## the reaction Ir(acac)(CO)2* → Ir(CH3C(O)CC(CH3)O)(CO)2* + H* on Ir(111) precovered with 5.6 NH per nm², 1.61 nm² cell, acac: acetylacetonate
harmonic transition-state theory on optB88-vdW//rev-vdW-DF2 results
remark: the same calculation in rev-vdW-DF2 missed its lab check on clean surfaces' barriers; the layer has a lower arrangement that the search missed; the barrier may be far too high, as the path may not begin at the reactant's lowest pose; the layer rearranges into a higher form than its reference, and a lower one may exist; the search may have missed a lower arrangement of the layer; may be too fast, as any rise to the separated fragments isn't counted
log10(kf/s⁻¹) at 200 °C: -1.7
log10(kf/s⁻¹) at 300 °C: 0.8
log10(kf/s⁻¹) at 400 °C: 2.6
log10(sr) at 300 °C, with sr the reactive sticking coefficient without blocking by the layer: 0.0

## the reaction H2O* → OH* + H* on Ru(0001) precovered with 1.3 dmbd per nm², 1.59 nm² cell, dmbd: 2,3-dimethylbutadiene
harmonic transition-state theory on RPBE//rev-vdW-DF2 results
log10(kf/s⁻¹) at 200 °C: 6.6
log10(kf/s⁻¹) at 300 °C: 7.6
log10(kf/s⁻¹) at 400 °C: 8.4
log10 kb (s⁻¹ per site, unit coverages) at 300 °C: 5.0